DFT results

GaW$_{2}$Ta (Ama2, orthorhombic), with the lattice vectors of TaW$_{2}$Sn by vdW-DF-cx => DOS within ~0.2 eV of E$_{F}$ 0.456 states/eV per atom
Fe7Al (I4/mmm), +2.4% biaxial strain in the (001) plane by LDA => DOS within ~0.2 eV of E$_{F}$ 1.032 states/eV per atom, spin polarization around the Fermi energy 33.28 %, largest local spin magnetic moment μ$_{spin}$ 2.202 μ_B, MAE (positive for easy axis) -0.056 meV/atom, K$_{u}$ -0.839 MJ/m³, M$_{orb}$ for the most magnetic atomic species 0.039 μ_B
Al$_{3}$Rh$_{5}$ (Cmmm, orthorhombic), (001) biaxial strain, ε = +1% by AM05 => DOS within ~0.2 eV of E$_{F}$ 0.675 states/eV per atom
ZnCuAgY (F$\bar{4}$3m, cubic) by GGA-PBEsol => DOS within ~0.2 eV of E$_{F}$ 0.720 states/eV per atom, Fermi-surface average of v$_{F}$ 4.807 10⁵ m/s
La2Au3Al4Ge (P-4m2) by r²SCAN => DOS within ~0.2 eV of E$_{F}$ 0.363 states/eV per atom
SnIn$_{2}$La$_{6}$Ge (F222, orthorhombic) by rMS-RPBEl => DOS within ~0.2 eV of E$_{F}$ 0.844 states/eV per atom
Au$_{4}$Cu$_{5}$Ti (C2/m, monoclinic) by r²SCAN => DOS within ~0.2 eV of E$_{F}$ 0.365 states/eV per atom
BiGa$_{2}$Cu$_{6}$Sb (P$\bar{6}$m2, hexagonal) by r²SCAN (remark: doubtful) => DOS within ~0.2 eV of E$_{F}$ 0.400 states/eV per atom
Rh$_{3}$Ni$_{3}$Ti$_{2}$ (R$\bar{3}$m, rhombohedral) by GGA-PBEsol => DOS within ~0.2 eV of E$_{F}$ 0.857 states/eV per atom
CrNb$_{8}$ (I4/mmm, tetragonal) by r²SCAN => DOS within ~0.2 eV of E$_{F}$ 1.347 states/eV per atom
Hf$_{2}$C (P$\bar{3}$m1, trigonal) by r²SCAN => DOS within ~0.2 eV of E$_{F}$ 0.618 states/eV per atom, Fermi-surface average of v$_{F}$ 3.662 10⁵ m/s
SnIn$_{4}$Au$_{3}$ (P4mm, tetragonal) by r²SCAN (remark: doubtful) => DOS within ~0.2 eV of E$_{F}$ 0.358 states/eV per atom
USeAs (P4/nmm, tetragonal) by AM05 => DOS within ~0.2 eV of E$_{F}$ 2.019 states/eV per atom, spin polarization around the Fermi energy 82.09 %, largest local spin magnetic moment μ$_{spin}$ 2.112 μ_B; vs experiment: ordered moment = 1.5 μB (ZrSiS type, for U)
1T-VSe2 (P-3m1), at 0.5 GPa by GGA-PBEsol => DOS within ~0.2 eV of E$_{F}$ 0.564 states/eV per atom, Fermi-surface average of v$_{F}$ 2.974 10⁵ m/s, spin polarization around the Fermi energy -0.06 %, largest local spin magnetic moment μ$_{spin}$ 0.713 μ_B
NiRb$_{3}$H$_{6}$ (Fm$\bar{3}$m, cubic) by BLYP => DOS within ~0.2 eV of E$_{F}$ 0.326 states/eV per atom, isotropic shear modulus μ (Hill approximation) 7.56 GPa, VRH Young's modulus 19.70 GPa, elastic stiffness coefficient c$_{11}$ 28.02 GPa, elastic stiffness coefficient c$_{12}$ 10.97 GPa, elastic stiffness coefficient c$_{44}$ 6.98 GPa
Sn$_{2}$Ga$_{3}$IrScY$_{2}$ (Amm2, orthorhombic) by MS-PBEl => DOS within ~0.2 eV of E$_{F}$ 0.316 states/eV per atom
CdPd$_{7}$ (Fm$\bar{3}$m, cubic), (110) biaxial strain, ε = -1.2% by GGA-PBEsol => DOS within ~0.2 eV of E$_{F}$ 1.415 states/eV per atom, E$_{strain}$ 3.445 meV/atom, average in-plane stress (σ$_{xx}$ + σ$_{yy}$)/2 (tensile > 0) -3.088 GPa
Sn$_{4}$Cu$_{2}$Ag (C2/m, monoclinic) by r²SCAN => DOS within ~0.2 eV of E$_{F}$ 0.354 states/eV per atom
PdPt$_{7}$ (Fm$\bar{3}$m, cubic), under 12 GPa by WC => DOS within ~0.2 eV of E$_{F}$ 1.761 states/eV per atom
InZnPO (Pmc2$_{1}$, orthorhombic), under uniaxial strain of -2.25% in the [100] direction by r²SCAN => DOS within ~0.2 eV of E$_{F}$ 0.053 states/eV per atom, E$_{strain}$ 3.199 meV/atom, longitudinal stress in uniaxial tension (+) or compression (−) -2.530 GPa
PtIr (I4$_{1}$/amd, tetragonal) by GGA-PBEsol => DOS within ~0.2 eV of E$_{F}$ 1.129 states/eV per atom, Fermi-surface average of v$_{F}$ 4.549 10⁵ m/s
Sr2Cu3O5 (Cmmm), -1.6% uniaxial strain along [100] by GGA-PBEsol => DOS within ~0.2 eV of E$_{F}$ 0.309 states/eV per atom, E$_{strain}$ 2.099 meV/atom, longitudinal stress in uniaxial tension (+) or compression (−) -3.182 GPa
Nb8Rh (I4/mmm) by BEEF-vdW => DOS within ~0.2 eV of E$_{F}$ 0.902 states/eV per atom
W$_{3}$HfC$_{2}$N$_{2}$ (C2/m, monoclinic) by HSE06 => DOS within ~0.2 eV of E$_{F}$ 0.117 states/eV per atom